[r²SCAN] CaCuO2 in P4/mmm: Δa/a0 in percent at a ΔV/V0 of 1% = 0.22, Δc/c (%) per 1% ΔV/V = 0.56
[r²SCAN] monoclinic Gd₂Si₂O₇ in P2₁/c: Δa/a0 in percent at a ΔV/V0 of 1% = 0.27, per cent change in b-axis length for a unit-cell volume change of 1 per cent = 0.40, Δc/c (%) per 1% ΔV/V = 0.44
[r²SCAN] orthorhombic Fe3B in Pnma: Δa/a0 in percent at a ΔV/V0 of 1% = 0.36, per cent change in b-axis length for a unit-cell volume change of 1 per cent = 0.31, Δc/c (%) per 1% ΔV/V = 0.33
[r²SCAN] MgSn2O3 in Pnma: Δa/a0 in percent at a ΔV/V0 of 1% = 0.67, per cent change in b-axis length for a unit-cell volume change of 1 per cent = -0.01, Δc/c (%) per 1% ΔV/V = 0.34
[r²SCAN] chalcopyrite CdSiAs2 in I-42d: Δa/a0 in percent at a ΔV/V0 of 1% = 0.30, Δc/c (%) per 1% ΔV/V = 0.40
[r²SCAN] tetragonal magnesium cadmium zinc sulfide Mg₂CdZnS₄ in I4̄2m: Δa/a0 in percent at a ΔV/V0 of 1% = 0.32, Δc/c (%) per 1% ΔV/V = 0.37
[r²SCAN] orthorhombic hafnium nickel silicide HfNiSi in Pnma: Δa/a0 in percent at a ΔV/V0 of 1% = 0.35, per cent change in b-axis length for a unit-cell volume change of 1 per cent = 0.33, Δc/c (%) per 1% ΔV/V = 0.31
[r²SCAN] beta-Sr₂SiO₄: Δa/a0 in percent at a ΔV/V0 of 1% = 0.40, per cent change in b-axis length for a unit-cell volume change of 1 per cent = 0.26, Δc/c (%) per 1% ΔV/V = 0.30
[r²SCAN+rVV10] orthorhombic strontium calcium telluride SrCa₂Te₃ in Immm: Δa/a0 in percent at a ΔV/V0 of 1% = 0.33, per cent change in b-axis length for a unit-cell volume change of 1 per cent = 0.34, Δc/c (%) per 1% ΔV/V = 0.33
[r²SCAN] orthorhombic barium titanium oxide BaTiO₃ in Amm2: Δa/a0 in percent at a ΔV/V0 of 1% = 0.07, per cent change in b-axis length for a unit-cell volume change of 1 per cent = 0.42, Δc/c (%) per 1% ΔV/V = 0.51
[r²SCAN] monoclinic AgIn(SeO₄)₂ in C2/m: Δa/a0 in percent at a ΔV/V0 of 1% = 0.47, per cent change in b-axis length for a unit-cell volume change of 1 per cent = 0.04, Δc/c (%) per 1% ΔV/V = 0.47
[r²SCAN+U] tetragonal AlMoO(PO₄)₂ in P4/ncc: Δa/a0 in percent at a ΔV/V0 of 1% = 0.25, Δc/c (%) per 1% ΔV/V = 0.50